Calculated properties

Formula, Space group, Functional, V/N [Å^3/atom]
Ti2NiPt, Fm-3m, r2SCAN, 14.6
Li2MnS3, C2/m, r²SCAN+rVV10, 15.6
HgCdTe2, Cmmm, r²SCAN+rVV10, 36.6
K2HgTe, Fm-3m, r²SCAN+rVV10, 34.4
Ti4TaTc4, I4mm, LDA, 14.5
Na2CdGe, Cmcm, r2SCAN, 25.4
MgV2O6, C2/m, PBE, 15.1
Sr4Sn3VO12, P21/c, r²SCAN+U, 12.8
Ca7SiSb2O2, I4/mmm, r²SCAN+rVV10, 23.2
Ca2EuTaO6, R-3, r2SCAN, 13.8
Fe2IrTcO8, C2, r2SCAN, 10.5
Hg2Pd2Se3S, P1, optB86b-vdW, 22.8